Simulation summary

When Cr on La's site in hexagonal La2O3 (P-3m1) (charge +3) is calculated with r2SCAN (remark: such values missed their lab check, which had only other elements), the average change in lanthanum 3d binding energy from its perfect-crystal value for 2 atoms 3.5 Å from the defect center (initial-state approximation) is 0.41 eV, the ΔEB(La 3d) w.r.t. perfect bulk (initial-state approx., 1 atom, 3.6 Å from defect center) is 0.45 eV, the average change in lanthanum 3d binding energy from its perfect-crystal value for 3 atoms 4.0 Å from the defect center (initial-state approximation) is 0.38 eV, the La 3d binding energy shift from the defect-free crystal in the initial-state approximation, for one atom 4.1 Å from the defect centre (lower value of 2 site types at this distance) is 0.32 eV and the La 3d BE(defective) − BE(pristine), initial state only, single atom, higher-valued of 2 kinds of site at 4.1 Å from the defect centre is 0.38 eV.